Cu2SiSe3 (Cc)
functional: r²SCAN+SOC
remark: The undoped crystal's own electrons and holes change the coefficient by 10 μV/K or more up to 10¹⁸ per cm³ at 600 K and up to 10¹⁹ at 900 K, and the second set's often at heavier doping and lower temperature too. Those values, of which some even have their sign reversed, hang on the gap, and on giving electrons and holes the same relaxation time. r2SCAN usually makes a gap too narrow. HSE06 gives these bands a gap of 1.37 eV
thermoelectric power of the undoped crystal at 600 K: -350 uV/K
thermoelectric power of the undoped crystal at 900 K: -227 uV/K

AgZnIrF6 (P-31c), at 300 K
functional: r2SCAN meta-GGA
lattice thermal conductivity: 1.6 W/mK
lattice thermal conductivity without isotope scattering: 1.6 W/mK
κ_L at 100 nm grain size: 1.4 W/mK
phonon thermal diffusivity D_ph: 0.63 mm²/s
volumetric heat capacity at constant volume: 2.48 MJ/(m³ K)
anharmonic linewidth/frequency (heat-capacity-weighted, %): 4.0

double perovskite HoNaCs₂Cl₆
functional: r²SCAN+rVV10
Cs RMS displacement per axis at 0 K: 0.053 Å
Na RMS displacement per axis at 0 K: 0.067 Å
Ho RMS displacement per axis at 0 K: 0.037 Å
Cl RMS displacement per axis at 0 K: 0.071 Å

Rb5AgBi2 (P63/mmc)
functional: r²SCAN+rVV10
distance between the nearest silver and bismuth atoms: 2.74 Å
distance between the nearest rubidium and silver atoms: 3.63 Å
distance between the nearest rubidium and bismuth atoms: 3.68 Å

Ca3MgO4 (Cmmm), electrons
functional: r²SCAN+SOC
Seebeck coefficient (1e+18 cm⁻³ doping, 600 K): -585 uV/K
Seebeck coefficient (1e+19 cm⁻³ doping, 600 K): -389 uV/K
Seebeck coefficient (1e+20 cm⁻³ doping, 600 K): -210 uV/K
Seebeck coefficient (1e+21 cm⁻³ doping, 600 K): -82 uV/K

TaAgCs₂S₄ (#70)
functional: r²SCAN and r²SCAN+rVV10
static dielectric constant: 6.2

BeZnSe₂ (#33), CB electrons
functional: HSE06+SOC
Seebeck coefficient (1e+18 cm⁻³ doping, 600 K): -471 uV/K
Seebeck coefficient (1e+19 cm⁻³ doping, 600 K): -296 uV/K
Seebeck coefficient (1e+20 cm⁻³ doping, 600 K): -196 uV/K
Seebeck coefficient (1e+21 cm⁻³ doping, 600 K): -95 uV/K

C₆H₆ClNO₂ (#11)
functional: r²SCAN+rVV10
remark: without LO-TO splitting
maximum zone-center phonon frequency (no LO-TO splitting): 3296 1/cm